## Rb2PtBrCl2I (#38)
HSE06 results
electron band mass: 0.67 m₀

## Ba2Pd2TeSeO12 (C2), on the lattice of Ca2Pd2TeSeO12
HSE06 results
electron band mass: 1.55 m₀

## cubic NaNbO3, at 8 GPa
r2SCAN+D3(BJ) results
remark: doubtful
electron band mass: 0.41 m₀

## ordered In0.5Al0.5S (#46)
r2SCAN+rVV10 results
electron band mass: 0.34 m₀

## Cu2MnHfS4 (#42)
mBEEF results
electron band mass: 1.14 m₀

## CH2ClI (#33), biaxially strained by +1% in the (001) plane, cell otherwise fixed
r²SCAN results
electron band mass: 1.42 m₀

## Kr (Fm-3m), +3% biaxial strain in the (111) plane
SCAN results
electron band mass: 0.54 m₀
experiment: unstrained Kr (solid, Fm-3m): electron mass = 0.5 m_e (from Wannier series of methyl iodide impurity, impurity absorption spectra)

## MnNiSe2O8 (#164)
r²SCAN results
remark: not the ground state; doubtful
electron band mass: 2.88 m₀